First-principles data

antiperovskite FeCo₃N by PBEsol → stiffness matrix element C44 101.8 GPa, maximum local spin moment 3.035 μ_B, magnetocrystalline anisotropy energy E_MCA (positive favors an easy axis) 0.000 meV atom⁻¹, volumetric magnetocrystalline anisotropy Kmc (positive for easy axis, negative for easy plane) 0.000 MJ/m³, orbital magnetic moment μL of the most magnetic species 0.078 μ_B, ν (Hill average) 0.293
Ag₂ZnSiS₄ [I4̄, no. 82], under biaxial strain of -4.5% in the (001) plane, other dimensions fixed by PBEsol → calculated direct band gap 2.001 eV; vs experiment: unstrained Ag2ZnSiS4 (monoclinic, Pc): band gap 3.28 eV (direct)
Nb₄WB₆ [Cmmm, no. 65] by PBEsol → formation energy from the elements -0.70 eV atom⁻¹
GeFBr [C2/m, no. 12] by LDA → hole effective mass (harmonic mean over directions) 0.762 m_e
IrNi₃Ge₂Si₂ [Pm, no. 6] by PET-OMat-S (machine-learned potential) → compression modulus 157 GPa
Ti₃NbCoAl₅ [P4mm, no. 99] by HSE06 → calculated bandgap 0.00 eV
Cd2Hg4S3Se3 [Cm] by PET-MAD-S 1.6 (machine-learned potential) → GH 13.47 GPa, modulus of elasticity (Hill average) 37.11 GPa, ν (Hill average) 0.378, polycrystalline longitudinal elastic wave velocity vl 3.175 km/s, transverse elastic wave velocity in the polycrystal 1.406 km/s, elastic Debye temperature θD 156.3 K
Pd₂Cu₃Au₃ [P2/m, no. 10] by PBEsol → formation energy from the elements -0.04 eV atom⁻¹
LuBr₃ (lutetium bromide) [P6₃/m, no. 176] by PBEsol+SOC → hole effective mass (harmonic mean over directions) 0.709 m_e
Fe₃Cu₅ [P2/m, no. 10], at 4 GPa by HSE06 → calculated bandgap 0.00 eV
BeCd3Te4 [I-42m], +3.38% shear strain between [100] and [001] by HSE06 → calculated bandgap 1.92 eV
Sn₂Zr₂S₇Se [P3m1, no. 156] by HSE03 → absorption edge at α = 10 μm⁻¹ 2.217 eV, R at 589 nm 31.71 %, refractive index at 589 nm 3.552, extinction coefficient at 589 nm 0.291, refractive index at 193 nm 2.485, extinction coefficient at 193 nm 2.197
CdZn₂HgSe₃Te [Cm, no. 8], ordered, space group Cm, 50% unlike pairs by PBEsol → total energy minus that of the Cm configuration in which 67% of pairs are unlike 6.927 meV atom⁻¹
CsY₂TlSe₄ [P6̄m2, no. 187] by PBEsol → calculated bandgap 1.35 eV
InAl5SbAs5 [P3m1], at 4 GPa by HSE06 → calculated bandgap 1.43 eV
Mo₃ReSe₄Te₄ [Pm, no. 6], +0.5% [010] uniaxial strain by r2SCAN+rVV10 → V/N 23.1 Å³ per atom
PdNi₅ [P6̄2m, no. 189], with the lattice vectors of MnNi₅ by PBEsol+SOC → density of states within about 0.2 eV of the Fermi energy 1.857 states/eV per atom, maximum local spin moment 0.660 μ_B, largest single-atom μ_orb (magnitude) 0.050 μ_B
YTiPt₂ [P4/mmm, no. 123] by MS2 → density of states within about 0.2 eV of the Fermi energy 0.700 states/eV per atom, average vF 4.120 10⁵ m/s
Cd2Zn3STe4 [R3m] by WC → calculated bandgap 0.25 eV
Sr₃V₂O₈ (strontium orthovanadate) [C2, no. 5] by HSE06+BSE → lowest direct exciton binding energy 1.910 eV, energy of the first bright exciton 3.890 eV, refractive index at λ = 589 nm from the Bethe–Salpeter equation 2.001
V4WRu [P4/mmm] by PBEsol → formation energy from the elements -0.22 eV atom⁻¹
Ba₂PdNiSb₂ [P6̄m2, no. 187], +1.2% isotropic strain within the (0001) plane by HSE06 → V/N 29.6 Å³ per atom
LaScAg2Cd2P4 [P3m1] by PBE0 → calculated direct band gap 2.066 eV
VNb2ZrSi4 [Pmmm], at 12 GPa by vdW-DF-cx → V/N 14.5 Å³ per atom
UPtAs2 [P4/nmm] by PET-OMat-S (machine-learned potential) → stiffness matrix element C44 40.48 GPa, ν (Hill average) 0.344
MoIr7 [P-6m2] by r2SCAN (remark: without LO-TO splitting) → maximum zone-center phonon frequency (no LO-TO splitting) 208 cm^-1
Sr₂PbO₄ (strontium orthoplumbate) [I4/mmm, no. 139] by vdW-DF-C09 → stiffness matrix element C13 63.39 GPa, stiffness matrix element C33 213.0 GPa, stiffness matrix element C44 47.74 GPa, ν (Hill average) 0.273, polycrystalline longitudinal elastic wave velocity vl 5.199 km/s, transverse elastic wave velocity in the polycrystal 2.904 km/s
BaLaFeBiO6 [Cm] by PBEsol+SOC → density of states within about 0.2 eV of the Fermi energy 0.126 states/eV per atom, maximum local spin moment 3.533 μ_B, largest single-atom μ_orb (magnitude) 0.030 μ_B
RuAl₂ [I4/mmm, no. 139], +1.5% isotropic strain within the (100) plane by HSE06 → elastic strain energy 6.493 meV atom⁻¹, average in-plane stress (σxx + σyy)/2 (tensile > 0) 5.211 GPa
XeF₄ (xenon tetrafluoride) [I4/m, no. 87], +3% [001]/[110] shear strain by mBJ → calculated bandgap 5.38 eV
CuHg₂AlSe₄ [Cm, no. 8], +1% [001] uniaxial strain by SG4 → V/N 24.8 Å³ per atom
BaLaAlO4 [I4mm] by LDA → calculated direct band gap 2.751 eV